{"formula": "antifluorite K2PtCl6", "xc": "SCAN", "remark": "doubtful: it includes the strain energy of another functional's geometry", "heat of formation [eV/atom]": -1.5, "measured": "formation enthalpy = -1259 kJ/mol (298 K)"}